DFT results

According to TPSS, 1T-PdSe2 (space group P-3m1) (remark: doubtful: it includes the strain energy of another functional's geometry) has an energy relative to the pyrite phase of -34.38 meV/atom.
According to PET-MAD-S 1.6 (machine-learned potential), PdTe2 (space group P63/mmc) (remark: doubtful: it includes the strain energy of another functional's geometry) has an energy relative to the pyrite phase of 126.9 meV/atom.
At the r2SCAN+rVV10 level, ZnSe2 (space group P63/mmc) (remark: doubtful: it includes the strain energy of another functional's geometry) shows an energy relative to the pyrite phase of 375.0 meV/atom.
According to r2SCAN+rVV10, IrTe2 (space group P-3m1) (remark: doubtful: it includes the strain energy of another functional's geometry) has an energy relative to the pyrite phase of -35.81 meV/atom.